Ra4TeSH4 (Cmmm)
functional: MS2
remark: doubtful
reciprocal of the direction-averaged inverse hole effective mass: 1.839 m_e

V3WRu2, (010) film, slab thickness ca. 13 Å, Miller indices {110} referred to the underlying cubic lattice
functional: HSE06
WF: 4.93 eV

ScZrSe (P4/nmm)
functional: PBEsol
V/N: 20.9 A^3/atom

Sc2HfIr9 (P4/mmm), Pt atom occupying an Ir lattice site (site 1 of 4), 1 of 18 replaced
functional: r²SCAN+rVV10
density of electronic states g(E) within roughly 0.4 eV on either side of the Fermi level: 0.820 states/eV per atom

La4Rh3 (I-43d), neutral La interstitial, 28-atom supercell
functional: HSEsol
remark: doubtful: the average over energy may be far from the value at the Fermi level itself, and can even change the other way
density of electronic states g(E) within roughly 0.4 eV on either side of the Fermi level: 0.554 states/eV per atom

wolframite-type magnesium tungsten oxide (P2/c), Cu atom occupying a Mg lattice site, 1 of 4 replaced
functional: DD-RSH-CAM
theoretical gap between the highest occupied and lowest unoccupied levels: 6.093 eV
total magnetization of the cell: 1 μB
largest on-site spin moment: 0.915 μB

CsPS3 (Immm)
functional: PET-MAD-S 1.6 (machine-learned potential)
compression modulus: 9 GPa

CaRu2C2 (I4/mmm), (100) surface, 7.5 Å film
functional: HISS+SOC
density of electronic states g(E) within roughly 0.2 eV on either side of the Fermi level: 0.174 states/eV per atom

CaCu6Sb4 (P3), neutral Sb vacancy (9-fold site), 33-atom cell
functional: r2SCAN
mean radial shift ⟨Δr⟩ of the defect's first neighbours (negative if inward): 0.135 Å
maximum host-atom displacement: 0.252 Å

Pt7In (Fm-3m), Hg atom occupying an In lattice site, 1 of 4 replaced
functional: OFR2
remark: doubtful: it includes the strain energy of another functional's geometry
substitution energy E_sub: 1.52 eV

FeCo4Ge (C2/m), (110) surface, thickness t = 12.6 Å
functional: HSE06
theoretical E_gap: 0.00 eV

Ga2Al2NP3 (R3m), (11-20) surface, thickness t = 7.3 Å
functional: mBEEF
ionization energy: 5.95 eV

Zr10AlSnSb4 (C2), neutral Zr vacancy (6-fold site), 32-atom cell
functional: LDA
density of electronic states g(E) within roughly 0.4 eV on either side of the Fermi level: 0.801 states/eV per atom

ilmenite magnesium metatitanate, Fe atom occupying a Mg lattice site, 1 of 8 replaced
functional: r²SCAN+rVV10
remark: doubtful: the run may have ended in a false, metastable or unconverged electronic or spin state
theoretical widest band gap in the vicinity of the Fermi level: 2.071 eV
theoretical gap between the highest occupied and lowest unoccupied levels: 0.000 eV
experimental value: undoped MgTiO3 (R-3): band gap = 3.7 eV (298 K)

HfZrMo (I4mm), (100) surface, thickness t = 8.4 Å
functional: HSE06
WF: 3.21 eV

ScAuSn, (10-10) film, about 8 Å thick (on the ordered crystal's own axes), with Pd for the outermost Au
functional: PBEsol
WF: 4.57 eV